Formula  Space group  Case  Method  Result
WMoSe4  -  sheet, +2.25% uniaxial strain along a shortest lattice vector  SevenNet-l3i5 (machine-learned potential)  energy relative to the unstrained cell 3.328 meV/atom; uniaxial stress, positive in tension 1.460 N/m
silica (SiO2)  Fd-3m  +2.4% strain applied along the [001] axis  DFT (PBE)  energy relative to the unstrained cell 2.455 meV/atom; uniaxial stress, positive in tension 1.907 GPa
SnPbHf2O6  Amm2  +1% biaxial strain in the (010) plane  SevenNet-0 (machine-learned potential)  energy relative to the unstrained cell 1.999 meV/atom; mean in-plane stress, positive in tension 2.168 GPa
Ge5Si3  P3m1  -1.2% uniaxial strain along [0001]  Tersoff (force field)  energy relative to the unstrained cell 1.565 meV/atom; uniaxial stress, positive in tension -1.937 GPa
Ti2ZrCN2  I4/mmm  -3% biaxial strain in the (110) plane  SevenNet-0 (machine-learned potential)  energy relative to the unstrained cell 43.34 meV/atom; mean in-plane stress, positive in tension -22.62 GPa
TiRh  P4/mmm  (110)-plane biaxial strain: -3%  PET-OMAD-S (machine-learned potential)  energy relative to the unstrained cell 18.61 meV/atom; mean in-plane stress, positive in tension -7.280 GPa
Si2CGe  P3m1  (0001)-plane biaxial strain: -1%  PET-OMAD-S (machine-learned potential)  energy relative to the unstrained cell 1.330 meV/atom; mean in-plane stress, positive in tension -1.546 GPa
Mg2CdZnO4  P4mm  +1.6% strain applied along the [110] axis  MACE-MPA-0 (machine-learned potential)  energy relative to the unstrained cell 0.958 meV/atom; uniaxial stress, positive in tension 1.675 GPa
Pb2HfZrO6  P4mm  +2% biaxial strain in (100), no Poisson relaxation  DFT (PBEsol)  energy relative to the unstrained cell 10.50 meV/atom; mean in-plane stress, positive in tension 5.715 GPa
HfZrCl8  P2  (001)-plane biaxial strain: +1.5%  PBE+D3(BJ)  energy relative to the unstrained cell 0.815 meV/atom; mean in-plane stress, positive in tension 0.462 GPa
KLaZr2O6  Pmma  +1.5% biaxial strain in (001), no Poisson relaxation  DFT (PBE)  energy relative to the unstrained cell 6.086 meV/atom; mean in-plane stress, positive in tension 4.785 GPa
Si5Ge2Sn3  R3m  (0001)-plane biaxial strain: -4.5%  PET-OMAD-S (machine-learned potential)  energy relative to the unstrained cell 31.91 meV/atom; mean in-plane stress, positive in tension -3.948 GPa
GaSbSe2Te  -  sheet, +4.5% biaxial strain in its plane  DFT (PBE)  energy relative to the unstrained cell 27.05 meV/atom; mean in-plane stress, positive in tension 3.189 N/m
wurtzite InN  P63mc  +1.5% uniaxial strain along [1-100], other dimensions held  LAK  energy relative to the unstrained cell 2.284 meV/atom; uniaxial stress, positive in tension 3.189 GPa
Ni3Ag3Sn2  P4mm  applied [110]–[001] shear of +4.5%  MACE-MPA-0 (machine-learned potential)  energy relative to the unstrained cell 3.007 meV/atom; shear stress 1.299 GPa
silicon-III  -  (001)-plane biaxial strain: -1%  EDIP (force field)  energy relative to the unstrained cell 0.695 meV/atom; mean in-plane stress, positive in tension -0.614 GPa
Ge3Si5  P3m1  applied [1-100]–[11-20] shear of +1.8%  PET-OMat-S (machine-learned potential)  energy relative to the unstrained cell 1.081 meV/atom; shear stress 0.926 GPa
pentamolybdenum trisilicide (Mo5Si3)  P6_3/mcm  -3% strain applied along the [0001] axis  MACE-MPA-0 (machine-learned potential)  energy relative to the unstrained cell 14.69 meV/atom; uniaxial stress, positive in tension -11.43 GPa
PtPdTe2Se2  Pm  +2.4% strain applied along the [010] axis  MACE-MPA-0 (machine-learned potential)  energy relative to the unstrained cell 3.310 meV/atom; uniaxial stress, positive in tension 1.923 GPa
InGaN2  P3m1  (0001)-plane biaxial strain: +0.75%  DFT (r2SCAN)  energy relative to the unstrained cell 1.336 meV/atom; mean in-plane stress, positive in tension 2.274 GPa
GeSi2O6  C2  +1.5% biaxial strain in the (010) plane  DFT (r2SCAN)  energy relative to the unstrained cell 1.299 meV/atom; mean in-plane stress, positive in tension 1.644 GPa
gallium arsenide (GaAs)  -  +1% strain applied along the [110] axis  DFT (PBE)  energy relative to the unstrained cell 0.719 meV/atom; uniaxial stress, positive in tension 0.986 GPa
Cu3Ni  I4/mmm  +2% uniaxial strain along [100]  PET-MAD-S 1.6 (machine-learned potential)  energy relative to the unstrained cell 1.572 meV/atom; uniaxial stress, positive in tension 2.347 GPa
SnGeN2  Ima2  +1.2% shear strain between [001] and [100]  PET-MAD-S 1.6 (machine-learned potential)  energy relative to the unstrained cell 0.309 meV/atom; shear stress 0.616 GPa
Ge4SSe2Te  Pm  +2.4% strain applied along the [100] axis  rev-vdW-DF2  energy relative to the unstrained cell 0.799 meV/atom; uniaxial stress, positive in tension 0.460 GPa
Ge2STe  R3m  (10-10)-plane biaxial strain: +0.5%  MACE-MPA-0 (machine-learned potential)  energy relative to the unstrained cell 0.139 meV/atom; mean in-plane stress, positive in tension 0.201 GPa
KLiNb2O6  R3m  (0001)-plane biaxial strain: -1.6%  SCAN  energy relative to the unstrained cell 3.702 meV/atom; mean in-plane stress, positive in tension -2.276 GPa
Pb3SnSeTe3  P4/mmm  +1% strain applied along the [110] axis  DFT (PBEsol)  energy relative to the unstrained cell 1.121 meV/atom; uniaxial stress, positive in tension 1.226 GPa
TaNbO5  Pmm2  -1% strain applied along the [001] axis  PET-OMAD-S (machine-learned potential)  energy relative to the unstrained cell 1.301 meV/atom; uniaxial stress, positive in tension -3.167 GPa
GeSiO4  I-4  +1% strain applied along the [001] axis  PET-OMat-S (machine-learned potential)  energy relative to the unstrained cell 0.241 meV/atom; uniaxial stress, positive in tension 0.505 GPa
HfPt2SSe5  -  isolated sheet, uniaxially strained by +2% along a shortest lattice vector, transverse dimensions unchanged  DFT (PBE)  energy relative to the unstrained cell 3.331 meV/atom; uniaxial stress, positive in tension 1.476 N/m
HgMgS2  P3m1  +2% strain applied along the [0001] axis  BLYP  energy relative to the unstrained cell 2.135 meV/atom; uniaxial stress, positive in tension 1.284 GPa